PdNi₅ (#187) was studied in r2SCAN, where its net magnetization equals 0.67 μB per atom. a CoPt₃(1 0 0) slab (#139) (3.8 Å slab) was studied in r2SCAN, where its nearest-neighbor distance averaged over all atoms equals 2.549 Å, its film thickness t from the outermost nuclear positions equals 1.855 Å and its min. internuclear distance equals 2.533 Å. Within r2SCAN+rVV10, a Si_Pt center in Cu3Au-type PtNi₃ (1 of 8 replaced) is found to have a density of electronic states g(E) within roughly 0.4 eV on either side of the Fermi level of 1.021 states/eV per atom, a spin polarisation near the Fermi level of -66.26 %, a total spin magnetic moment of the cell of 20.29 Bohr magnetons and a max. atomic spin moment m_s of 0.852 Bohr magnetons. a TaAu(1 0 1) slab (#123) (11.8 Å slab) was studied in rMS-RPBEl, where its density of electronic states g(E) within roughly 0.2 eV on either side of the Fermi level equals 0.716 states/eV per atom. A B_N center in ZrMo₂N₃ (#193) (doped with 5.56% boron) was studied in OFR2, where its density of electronic states g(E) within roughly 0.4 eV on either side of the Fermi level equals 0.426 states/eV per atom. Within PET-OMat-S (machine-learned potential), Ge₆Si₅C (#8) is found to have an atomic volume of 20.2 Å³/atom. A Vac_Se⁰ center in Y₄TeSe₂ (#166) (simulation box of 28 atoms) was studied in r2SCAN+SOC, where its density of electronic states g(E) within roughly 0.4 eV on either side of the Fermi level equals 0.646 states/eV per atom. a VIr₅(1 0 0) slab (#65) (7.6 Å slab) was studied in HSE06, where its WF equals 5.29 eV. a LiCl₂(1 0 0) slab (#2) (17.5 Å slab) was studied in r2SCAN, where its EA equals 4.20 eV. a Zr₄Ag(1 1 0) slab (#87) (5.0 Å slab) was studied in TM, where its WF equals 3.40 eV. ordered Al₀.₅In₀.₅VO₄ (#12) was studied in GAM (remark: doubtful), where its CBM effective mass equals 4.07 mₑ. Within optB86b-vdW, MgTi3C (Pm-3m) is found to have a density of electronic states g(E) within roughly 0.4 eV on either side of the Fermi level of 0.673 states/eV per atom. an Ag₉Cu(1 1 0) slab (#47) (6.9 Å slab) was studied in HSE12s, where its calculated E_g equals 0.00 eV. Within LDA, Cu₃Zn (#139) is found to have a density of electronic states g(E) within roughly 0.4 eV on either side of the Fermi level of 0.269 states/eV per atom. Within r2SCAN+rVV10, a Sc_Mo center in hexagonal molybdenum ditelluride (1 of 8 replaced) (remark: doubtful: the moment doesn't fit the electron count, so bands are partly filled on this k-mesh) is found to have a total spin magnetic moment of the cell of 2.874 Bohr magnetons and a max. atomic spin moment m_s of 0.750 Bohr magnetons. HfAu₄Zn₃ (#65) was studied in r2SCAN, where its atomic volume equals 16.5 Å³/atom. Within OFR2, Li₆Be₃Si₂Ge (#44) (remark: doubtful) is found to have a CBM effective mass of 0.43 mₑ. Within r2SCAN-L, a Cr₂Co(0 0 1) slab (#139) (11.1 Å slab) is found to have a WF of 5.03 eV. BaLaSiGe (#36) was studied in TPSS (remark: doubtful: it includes the strain energy of another functional's geometry), where its ΔH_f equals -0.71 eV per atom. A P_Te center (next to 3 Hg and 1 Mg) in MgHg₂STe₂ (#8) (1 of 12 replaced) was studied in r2SCAN, where its energy of substitution equals 1.39 eV. Within GFN1-xTB (tight binding), TaW₃S₄Se₄ (#25) is found to have a density of electronic states g(E) within roughly 0.4 eV on either side of the Fermi level of 0.363 states/eV per atom. Within PBEsol, a (100)-oriented film of Ta₃W₂Mo (about 8 Å thick, orientation given in the ordered crystal's axes, with cobalt in place of the outermost tungsten) is found to have a density of electronic states g(E) within roughly 0.2 eV on either side of the Fermi level of 0.991 states/eV per atom, a spin polarisation near the Fermi level of -6.74 % and a max. atomic spin moment m_s of 0.967 Bohr magnetons. Within HSE06, CaMg₄Ag₂ (#136) is found to have a density of electronic states g(E) within roughly 0.4 eV on either side of the Fermi level of 0.330 states/eV per atom. a SrHfP₂(112̄0) slab (#160) (7.6 Å slab) was studied in HISS, where its calculated E_g (direct) equals 1.207 eV. Sr₃HfAl₂O₉ (#164) was studied in HSE06, where its density of electronic states g(E) within roughly 0.4 eV on either side of the Fermi level equals 0.406 states/eV per atom. Within HISS+SOC, an ordered Ba₀.₅Sr₀.₂₅Ca₀.₂₅(1 1 0) slab (#99) (10.1 Å slab) is found to have a calculated E_g of 0.00 eV. A Mg_In⁰ center (6-fold site) in ordered Mg₀.₅Cd₀.₅In₂O₄ (#160) (simulation box of 28 atoms) was studied in r2SCAN, where its calculated largest eigenvalue gap in the neighborhood of the Fermi level equals 1.074 eV and its calculated gap between the highest occupied and lowest unoccupied levels equals 0.000 eV. Within PBEsol, Se substituting for Br (4-fold site) in RbBr2Cl (P-1) (1 in 12) is found to have an a of 6.150 Å, a cell parameter along the b axis of 7.308 Å, a unit-cell parameter c of 8.685 Å, a ⟨d⟩ from the doped site to its 2 NNs of 2.453 Å and a ΔV/V (per-atom volumes) of -0.494 %. A Bi_Mo center (next to 4 S and 2 Se) in Ta₂Mo₃S₅Se₅ (#1) (1 of 6 replaced) was studied in r2SCAN+rVV10, where its a equals 3.378 Å, its cell parameter along the b axis equals 6.587 Å, its unit-cell parameter c equals 14.72 Å, its ⟨d⟩ from the doped site to its 6 NNs equals 2.722 Å and its ΔV/V (per-atom volumes) equals 4.479 %. A Ni_Se⁰ center (next to 4 Co) in Co₅NiSe₈ (#119) (simulation box of 28 atoms) was studied in r2SCAN (remark: doubtful: the cells may be in different spin or electronic states, so their differences needn't come from the stated change), where its total spin magnetic moment of the cell equals 2.916 Bohr magnetons. Within PBEsol, ScV2 (I4/mmm) is found to have an atomic volume of 16.2 Å³/atom. a RaCa₂As₂(112̄0) slab (#164) (4.9 Å slab) was studied in PBEsol, where its calculated E_g equals 1.09 eV.